First-principles data

| Compound | Case | Theory | Remark | Harmonic wavenumber [cm-1] |
|---|---|---|---|---|
| α-cristobalite SiO2(101) surface with 4.9 single silanol groups per nm² | band of the O-H stretch of hydrogen-bonded OH bonded to Si (one mode per cell) at the reacting site after the step O-MoOCl3* + H2O → O-MoOCl2(OH)* + HCl (earlier: MoOCl4 binds at O-H and loses Cl as HCl), cell area 1.6 nm² | rev-vdW-DF2 | such values missed their lab check in r2SCAN+rVV10; the product may have lower forms | 3363 |